- TaVMoO8, ultrathin sheet: PW91 (remark: doubtful) ionization potential (IP) 8.93 eV
- ordered Hf0.5Zr0.5O2 [P21/m, no. 11], (0 1 0) slab, film thickness 3.6 Å: HSE06@PBE ionization potential (IP) 7.26 eV
- ordered InP0.5As0.5 [R3m, no. 160]: DFT (r2SCAN) (remark: doubtful: it includes the strain energy of another functional's geometry) enthalpy of formation -0.38 eV atom⁻¹
- Ca3NAs [Pnma], (001) surface, 6.7 Å film: DFT-PBE calculated band-gap energy 0.96 eV
- Ti2ReRu [Fm-3m, no. 225], (1 1 0) slab, film thickness 6.6 Å: DFT-PBE WF 4.69 eV
- RhAsI [P3m1, no. 156], ultrathin sheet, 1 layer thick: DFT (LDA) density of states N(E) averaged over approximately EF ± 0.2 eV 0.735 states/eV per atom
- ordered Zr0.5Ti0.5O2 [C2/m, no. 12], (1 0 0) slab, film thickness 10.1 Å: DFT-PBEsol ionization potential (IP) 6.03 eV
- willemite-II Si3N4 [I-43d], Al substituting for Si, 1 in 12: DFT-PBEsol total spin magnetic moment of the cell 1 Bohr magnetons, maximum spin magnetic moment on a single atom 0.064 Bohr magnetons
- rock-salt TiN [Fm-3m], (001) surface, 10.6 Å film: LDA (VWN) (remark: doubtful: it includes the strain energy of another functional's geometry) E_surf 1.77 J m⁻²
- Pt3In5Ga [I-4m2, no. 119]: DFT-PBE (remark: without LO-TO splitting) ω_max(Γ) 160 cm-1
- InGaPSb [P3m1]: DFT-PBEsol average volume per atom 26.9 Å^3/atom
- tetragonal LaOBiS2, ultrathin sheet, 2L: PBE+D3 energy of cleavage 0.75 J m⁻²
- ordered TiSi0.5Ge0.5 [P-6m2, no. 187], neutral Ti vacancy (VTi), 36-atom supercell, referenced to the pure elements: DFT (r2SCAN) (remark: doubtful: it includes the strain energy of another functional's geometry) E_form 3.23 eV
- KNaBr2F8 [I422], neutral Li interstitial, 24-atom cell: revPBE+D3(BJ) total spin magnetic moment of the cell 1 Bohr magnetons, maximum spin magnetic moment on a single atom 0.573 Bohr magnetons
- LiH [Fm-3m], (001) surface, 4.0 Å film: DFT-PBE E_surf 0.32 J m⁻²
- orthorhombic ZnSiN2, (1 0 0) slab, film thickness 7.9 Å: PBE+D3(BJ) electron affinity χ 3.55 eV